{"formula": "Hf5IrGa2", "sg": "Fmmm, orthorhombic", "case": "neutral Ga-site vacancy, cell size N_atoms = 32", "xc": "HSE06", "electronic DOS in a window of about ±0.4 eV centered on the Fermi energy [states/eV per atom]": 0.770}
{"formula": "CaScB4", "sg": "P6/mmm, hexagonal", "case": "Lu-for-Sc substitution, sublattice concentration 1/4", "xc": "PBEsol", "electronic DOS in a window of about ±0.4 eV centered on the Fermi energy [states/eV per atom]": 0.253}